Calculated properties

According to HSE06 ΔSCF on r²SCAN+rVV10 geometries, a C atom (bonded to 3 H and C) of intact adsorbed EtOH on bare Si(111), with adatoms and rest atoms (2×2) (adsorption density 0.65 nm⁻²) (remark: not checked against measurements; the real surface's full reconstruction is left out) has a core-level C 1s binding-energy shift relative to C bonded to 3 H and C in gaseous EtOH of -0.10 eV. At the HSE06 ΔSCF on r²SCAN+rVV10 geometries level, a C atom (in C5H7O2, which has no bond to the surface; bonded to 3 H and C; one of 2 alike) of reacted acetylacetone (enol) (split into C5H7O2 (with no bond to the surface) and H (on O)) on hydroxylated MgO(111), with 13.1 bridging OH per nm² (coverage 1.09 per nm²) (remark: not checked against measurements; other products may be lower) shows a core-level shift of C 1s with respect to the C bonded to 3 H and C in gaseous acetylacetone, averaged over 2 such atoms of -2.41 eV. At the PBEsol ΔSCF on r²SCAN+rVV10 geometries level, a C atom (in C12H29N3Ta; bonded to N and 3 C) of the adsorbed product of the step O-H* + Ta(NtBu)(NEt2)3 → O-Ta(NtBu)(NEt2)2* + HNEt2 on hydroxylated m-ZrO2(001) at a bridging OH coverage of 7.5 nm⁻² (adsorption density 0.93 nm⁻²) (remark: not checked against measurements; the product may have lower forms) shows a core-level C 1s binding-energy shift (relative to C bonded to N and 3 C in gaseous Ta(NtBu)(NEt2)3) of -0.32 eV. According to r²SCAN ΔSCF on r²SCAN+rVV10 geometries, a C atom (bonded to 3 C and Ru) of intact adsorbed Ru(EtCp)2 on Si0.5Ge0.5(100)-p(2×2) (clean, asymmetric-dimer model) (adsorption density 0.82 nm⁻²) (remark: not checked against measurements; one random arrangement of the alloy; partly dissociated, with a bond stretched by over 18%; less sure, as electrons probably drifted into a level that the hole pulls down) has a core-level C 1s binding-energy shift (relative to C bonded to 3 C and Ru in gaseous Ru(EtCp)2) of 0.11 eV and a final-state (screening) part of the C 1s shift (relative to C bonded to 3 C and Ru in gaseous Ru(EtCp)2) of -1.73 eV. According to r²SCAN ΔSCF on r²SCAN+rVV10 geometries, a C atom (in C2H5O; bonded to 2 H, O and C) of reacted EtOH (split into C2H5O (on Y) and H (on O)) on hydroxylated bixbyite Y2O3(111), with 3.1 bridging OH per nm² (coverage 0.52 per nm²) (remark: not checked against measurements; other products may be lower) has a ΔBE C 1s vs. C bonded to 2 H, O and C in EtOH(g) of -2.13 eV, an initial-state part of the C 1s shift (relative to C bonded to 2 H, O and C in gaseous EtOH) of -0.76 eV and a final-state (screening) part of the C 1s shift (relative to C bonded to 2 H, O and C in gaseous EtOH) of -1.37 eV. According to r²SCAN ΔSCF on r²SCAN+rVV10 geometries, a C atom (in a molecule with no bond to the surface; bonded to 3 H and C; one of 2 alike) of intact adsorbed 3-hexyne on amorphous HfO2 with 6.7 OH per nm² (coverage 0.84 per nm²) (remark: not checked against measurements; one small patch, and a learned potential made the glass) has a core-level C 1s binding-energy shift (relative to C bonded to 3 H and C in gaseous hexyne) of -1.12 eV, an initial-state part of the C 1s shift (relative to C bonded to 3 H and C in gaseous hexyne) of -0.05 eV and a final-state (screening) part of the C 1s shift (relative to C bonded to 3 H and C in gaseous hexyne) of -1.07 eV. At the HSE06 ΔSCF on r²SCAN+rVV10 geometries level, a C atom (bonded to 3 H and C) of intact adsorbed acetic acid on bare 4H-SiC(11-20) (coverage 0.93 per nm²) (remark: not checked against measurements; at best metastable, as a reacted form is lower) shows a BE(C 1s) − BE(C 1s, C bonded to 3 H and C in AcOH gas) of -1.54 eV. At the PBEsol ΔSCF on r²SCAN+rVV10 geometries level, a C atom (in a molecule with no bond to the surface; bonded to 2 C and 2 Co) of intact adsorbed dicobalt hexacarbonyl tert-butylacetylene on silanol-terminated SiO2 (α-cristobalite, (101) face) with 4.9 single ≡Si–OH sites per nm² (adsorption density 0.61 nm⁻²) (remark: not checked against measurements) shows a core-level C 1s binding-energy shift (relative to C bonded to 2 C and 2 Co in gaseous CCTBA) of -0.42 eV. At the PBEsol ΔSCF on r²SCAN+rVV10 geometries level, a C atom (in C2H6Al; bonded to 3 H and Al; C-Al 1.98 Å) of the adsorbed product of the step AlMe3 → AlMe2* + Me* on bare TiO2 rutile (110) surface (adsorption density 0.87 nm⁻²) (remark: not checked against measurements; the product may have lower forms) shows a C 1s BE shift from the vapor-phase AlMe3 value for C with bonds to 3 H and Al of -0.80 eV. According to PBEsol ΔSCF on r²SCAN geometries, C on B's site next to Mg on B's site in BN [F-43m] (charge 0, atom: C with 4 N at 1.43 to 1.53 Å, part of the defect) (remark: such values missed their lab check) has a C 1s core-level binding energy shift relative to substitutional C on the N site in charge state -1 of 8.66 eV. At the RPBE ΔSCF on r²SCAN+rVV10 geometries level, a C atom (bonded to H and 2 C, and to Pt of the surface; one of 5 alike) of intact adsorbed aniline on pristine platinum (111) substrate (adsorption density 0.94 nm⁻²) (remark: not checked against measurements) shows a core-level C 1s binding-energy shift (relative to C bonded to H and 2 C in gaseous aniline, a mean over 5 such atoms, after adding the adsorbate-free surface's work function) of 0.19 eV. According to RPBE ΔSCF on r²SCAN+rVV10 geometries, a C atom (bonded to 2 H, O and C) of intact adsorbed EtOH on bare Pd(111) (coverage 0.95 per nm²) (remark: not checked against measurements) has a core-level C 1s binding-energy shift (relative to C bonded to 2 H, O and C in gaseous EtOH, after adding the adsorbate-free surface's work function) of -1.31 eV. At the RPBE ΔSCF on r²SCAN+rVV10 geometries level, a C atom (bonded to 3 H and N; one of 10 alike) of intact adsorbed Ta(NMe2)5 on (2×2)-O_hcp/Ru(0001) at θ_O = 0.25 (adsorption density 0.99 nm⁻²) (remark: not checked against measurements; the hole is probably overscreened in this small cell) shows a C 1s XPS chemical shift vs. C bonded to 3 H and N in gas-phase Ta[N(CH3)2]5 (adsorbate-free surface work function added) of 0.10 eV. At the r²SCAN ΔSCF on r²SCAN+rVV10 geometries level, a C atom (bonded to O and Co; C-O 1.17 Å, C-Co 1.74 Å; one of 2 alike) of intact adsorbed dicobalt hexacarbonyl tert-butylacetylene on pristine α-Al2O3(0001) (adsorption density 0.73 nm⁻²) (remark: not checked against measurements; a bond of the surface opens; less sure, as electrons probably drifted into a level that the hole pulls down) shows a core-level C 1s binding-energy shift (relative to C bonded to O and Co in gaseous CCTBA, a mean over 6 such atoms) of -0.05 eV and a final-state (screening) part of the C 1s shift (relative to C bonded to O and Co in gaseous CCTBA, a mean over 6 such atoms) of -1.49 eV. At the PBEsol ΔSCF on r²SCAN+rVV10 geometries level, a C atom (bonded to 3 H and C; one of 3 alike) of intact adsorbed tBuNH2 on bare (010) surface of NiSi (space group Pnma, b < a and b < c) (adsorption density 0.89 nm⁻²) (remark: not checked against measurements; the thin slab distorts; the surface is metastable, as it has a lower form) shows a core-level C 1s binding-energy shift (relative to C bonded to 3 H and C in gaseous tBuNH2, after adding the adsorbate-free surface's work function) of -0.61 eV. According to HSE06 ΔSCF on r²SCAN+rVV10 geometries, a C atom (in C5HF6O2, which has no bond to the surface; bonded to 3 F and C; one of 2 alike) of reacted hexafluoroacetylacetone (enol) (split into C5HF6O2 (with no bond to the surface) and H (on N)) on amorphous Si2N2O surface with NH2, OH and NH densities of 1.7, 3.4 and 3.4 nm⁻², respectively (adsorption density 0.85 nm⁻²) (remark: not checked against measurements; one small patch, and a learned potential made the glass; the surface is metastable, as it has a lower form; other products may be lower) has a C 1s binding energy shift referenced to gas-phase 1,1,1,5,5,5-hexafluoro-2,4-pentanedione (C bonded to 3 F and C), mean over 2 such atoms of -2.41 eV.